Calculations on Na4ReO5 (space group P-1, No. 2) with r²SCAN yield a valence-band effective DOS at 300 K of 8.7e+20 cm⁻³, a splitting between the top valence band and the next same-spin band of 0.17 eV and an energy offset to the valence-band maximum of the other spin channel of 2.56 eV.
Calculations on RuAuAl2 (space group P4/mmm, No. 123) with r²SCAN yield an unscreened Drude ħω_p of 5.66 eV, an unscreened plasma energy (minimum over polarisation directions) of 4.08 eV, a lowest plasmon energy of 20.18 eV, a −ε_1/ε_2 at 633 nm of 0.33, an α_s (opaque sample) of 43 % and a VLT (10 nm film) of 39 %.
With r2SCAN+U, we obtain for K2AgPu3O12 (space group R-3m, No. 166) an E_f of -2.08 eV per atom.
With r²SCAN, we obtain for Ca2As3 (space group P2/c, No. 13) a mean Ca Bader volume of 14.3 Å³ and a mean As Bader volume of 30.5 Å³.
Calculations on Ca2ScIr4Ge3 (space group P-4m2, No. 115) with r²SCAN yield a perceptual lightness L* of 74, an a* of 2, a color parameter b* of 0.00 and a CIELAB chroma C* of 2.
With r²SCAN, we obtain for Sr2Pd3Ge5 (space group Ibam, No. 72) an energy width ΔE of the hyperbolic window of 0.00 eV and an average interband ε₂ between 800 and 2500 nm of 43.
Calculations on AgCu2O4 (space group P-1) with r²SCAN yield a shortest Cu–O bond length of 1.81 Å and a shortest Ag–O bond length of 2.08 Å.
Calculations on SmZrF7 (space group P2_1/c, No. 14) with r2SCAN shifted to the HSE06 gap (remark: 4f levels left out) yield an energy at which direct absorption first reaches 1 per micrometre of 8.74 eV, a calculated onset energy in excess of the band gap E_g of 0.11 eV, an energy at which direct absorption first reaches 10 per micrometre of 8.91 eV, an α at 589 nm (direct transitions only) of 0.00 per μm and a photovoltaic efficiency limit of a 0.5 μm film from direct optical transitions of 0.0 %.